Compound; Symmetry; Method; Result
SnCdYb; P-62m; r²SCAN; "1D u_rms(Yb) at 0 K 0.039 Å; 1D u_rms(Cd) at 0 K 0.045 Å; 1D u_rms(Sn) at 0 K 0.039 Å"
ordered Ba0.5Ca0.5AgP; P-3m1; r²SCAN; "1D u_rms(Ba) at 0 K 0.039 Å; 1D u_rms(Ca) at 0 K 0.054 Å; 1D u_rms(Ag) at 0 K 0.044 Å; 1D u_rms(P) at 0 K 0.056 Å"